Calculations on the etch step (*O)3Si(OH) + HF(g) + NH3(g) → (*O)2SiF(OH) + *OH + NH3(g) (HF breaking the Si-O back bond, with NH3 as the proton's relay) on amorphous SiO2 with an OH coverage of 4.1 nm⁻² (at a site where one Si atom starts bonded to O at 1.60, O at 1.63, O at 1.64, O at 1.64 Å, 1.45 nm² cell) with r²SCAN+rVV10 (remark: a proton is already shared or passed in the adsorbed state; one patch of a glass that a learned potential made; one site of one small amorphous model; the surface is metastable, as it has a lower form) yield a ZPE correction to the coadsorption energy of the two reactant molecules before reaction of 0.17 eV.

With HSE06 on r²SCAN geometries, we obtain for a Ga atom (bonded to 5 O; 3.95 Å from the defect) at interstitial H (charge -1; as a hydroxyl; nearest metals Ga at 2.3 Å, Zn at 2.5 Å, In at 2.6 Å, Ga at 3.1 Å and In at 3.1 Å) in amorphous oxide with a metal composition of In:Ga:Zn = 2:3:1 (remark: such values missed their lab check; a learned potential made the glass; metals trap two of the electrons, and in HSE06 such forms are almost never as stable as charge +1; includes a lasting rearrangement of the glass) a C_Q(⁷¹Ga) of 13.3 MHz.

Calculations on a free-standing rutile (P42/mnm) TiO2(110) slab with 6 cation layers (2×1 cell, bare, doped with 2 Lu for Ti and 1 O vacancy per 38 Å² cell, dopants in the middle layers) with one-shot HSE06 on r²SCAN+rVV10 orbitals and geometries (remark: not checked against measurements; the k-mesh can miss a band edge; 4f levels left out) yield an IE (higher-E_vac face) of 8.49 eV and an E_vac − E_VBM at the surface with the lower E_vac of 7.59 eV.

Calculations on an H atom (neighbours Ga at 1.56 Å (which has 3 O); nearest O at 2.41 and 2.62 Å) at an O vacancy holding one H (charge 0; as H on metal; the missing O was bonded to 3 Ga; nearest metals Ga at 1.8 Å, Ga at 2.3 Å, Ga at 2.8 Å, Ga at 3.1 Å and Ga at 3.6 Å) in am-Ga2O3 with HSE06 on r²SCAN geometries (remark: a learned potential made the glass; this form is never the stable one in HSE06) yield a s-projected atomic spin population (PAW sphere) of 0.001 electrons.

Calculations on a W vacancy near the interface of hexagonal BN on monolayer WSe2 (3.2 Å into the monolayer WSe2 from interface 2, at a site bonded to 6 Se) with HISS (remark: one site in one model; includes a wider rearrangement of the stack; the carrier is trapped on other atoms nearby; not converged with the cell's size; the same calculation in HSE06 missed its lab check) yield an ε(0/-1) − E_VBM (monolayer WSe2) of 0.56 eV and an ε(-1/-2) − E_VBM (monolayer WSe2) of 1.20 eV.

Calculations on an unsupported 6-cation-layer (100) slab cleaved from ferroelectric o-ZrO2 (Pca21) (polar axis c, 1×2 cell, bare, doped with 1 La for Zr and 1 F for O per 51 Å² cell, dopants in the outermost cation layer) with one-shot HSE06 on r²SCAN+rVV10 orbitals and geometries (remark: not checked against measurements; the doped film is only metastable) yield a La dopant solution energy vs. hexagonal La2O3 and HF taken in and monoclinic ZrO2 and H2O expelled of -2.354 eV per La.

With r²SCAN on r²SCAN+rVV10 geometries, we obtain for an m-ZrO2 (001) slab in vacuum (P21/c, 6 cation layers) (2×1 cell, bare, doped with 2 Lu for Zr and 1 O vacancy per 54 Å² cell, dopants in the second cation layer) (remark: the same calculation in r2SCAN+rVV10 missed its lab check; includes a move of the O vacancy to the surface; the doped film is only metastable with the dopants in the middle) an E_seg(Lu) vs. slab center, negative means segregation is favored of -0.442 eV per Lu.

Calculations on aqueous-phase rupture of the Si-H bond of the Si model SiH2(SiH3)-H by HF2⁻ accompanied by NH4⁺ (3 further explicit waters, etchant at 1 mol/L, its parts already together, associative path) with LC-ωPBE-D3(BJ)/SMD//B3LYP-D4 (remark: this method missed its lab check; the change with temperature is unreliable) yield a log10 k (Eyring, per bond, k in s⁻¹, 80 °C, 1 M preassociated etchant) of -0.1.